Simulation summary

Crystal; Symmetry; Case; Method; Distance from the Zr atom to its nearest neighbour, Si (charge 0) [Å]; Displacement of the Zr atom from the lattice site (charge 0) [Å]
GeSi3; P-4m2, #115; Zr atom occupying a Ge lattice site (ZrGe), chemically ordered alloy; r²SCAN; 2.53; 0.93